First-principles data

formula; space group; theory; result
cubic O8Ti3Zn2; -; r2SCAN; volume per atom 11.3 A^3/atom
INi2Te4; R-3m; r2SCAN+rVV10; "sliding barrier ΔE_slide 6.94 meV/Å^2; energy barrier for interlayer sliding at the more resistant gap if two exist 6.94 meV/Å^2"